Calculated properties

LC-ωPBE-D3(BJ)/SMD//B3LYP-D4 gives HF2⁻-mediated Si–Ge bond scission in the SiGe model cluster Si(OH)F2-GeH3 in water (3 additional explicit H₂O, etchant at 1 mol L⁻¹, associative reaction path) (remark: this method missed its lab check) a ΔG_INT4 relative to infinitely separated reactants (bond cleaved, new group on the centre), 25 °C of 26.1 kJ/mol and a ΔG_PC relative to isolated reactants (T = 25 °C) of -107.6 kJ/mol.
DFT (LDA) predicts that rock salt ZnS with Cd on 41.7% of the cation sites (stress-free, one quasi-random Zn28Cd20S48 cell) (remark: not checked against measurements) has an a of 5.227 Å.
r²SCAN on r²SCAN+rVV10 geometries predicts that an O atom (bonded to C, and to Co of the surface; one of 2 alike) of intact adsorbed tricarbonyl(1,3-cyclohexadiene)ruthenium on bare Co(0001) (coverage 1.19 per nm²) has a ground-state Bader charge of O of -1.15 e, a Q_Bader of O (final state, incl. core-hole charge) of -0.77 e and an adsorbate Bader electron gain in the core-hole state (overstates charge transfer) of 0.88.
LAK on r²SCAN geometries predicts that an In atom (bonded to 6 O; 3.84 Å from the defect) at interstitial H (charge -1; as H on metal; nearest metals Zn at 1.6 Å, In at 2.2 Å, Zn at 2.4 Å, Zn at 3.1 Å and In at 3.3 Å) in amorphous In-Zn mixed oxide with a molar In-to-Zn ratio of 1:2 (remark: such values missed their lab check, which had only other elements; a learned potential made the glass; usually not the lowest form at this charge) has a quadrupole coupling constant C_Q of ¹¹⁵In of 99 MHz.